| crystal | space group | theory | remark | mixing energy relative to S and Se in the P3121 structure [meV/atom] |
|---|---|---|---|---|
| selenium disulfide | No. 5 | DFT (LDA) | doubtful: it includes the strain energy of another functional's geometry | 19.46 |